Computed values

| crystal | space group | case | functional | result |
|---|---|---|---|---|
| Mg2ZnO3 | No. 11 | - | HSE03 | calculated width of the largest electronic gap close to EF 4.678 eV; calculated energy separation between the highest filled and lowest empty states 4.678 eV |
| HgGeNAs(11-20) surface | No. 156 | thickness t = 7.7 Å | TPSS | calculated direct gap Eg,dir 1.094 eV |